When Pb4HfZrSn2O12 [Amm2] is calculated with WC (remark: doubtful: it includes the strain energy of another functional's geometry), the mixing enthalpy with respect to Pmm2 Pb2HfSnO6 and Pmm2 Pb2ZrSnO6 is 0.039 meV per atom.